Computed values

Task: estimate the r²SCAN result for an O atom (bonded to 2 In and 2 Ga; 2.80 Å from the defect) at an O vacancy holding one H (charge -1; as H on metal; the missing O was bonded to 2 Ga and 1 Zn; nearest metals In at 2.0 Å, In at 2.1 Å, In at 2.4 Å, Ga at 2.8 Å and Ga at 3.5 Å) in amorphous InGaZnO4 (remark: not checked against measurements; a learned potential made the glass; it may ionize in a larger cell; metals trap two of the electrons, and in HSE06 such forms are almost never as stable as charge +1; without the cell's charged background, about 0.2 eV higher per unit of positive charge; with the core hole its sign may differ).
Answer: initial-state oxygen 1s core-electron binding energy minus its mean value in the film without defects 0.41 eV and O 1s binding energy shift in the initial-state approximation, relative to the same atom without the defect 0.18 eV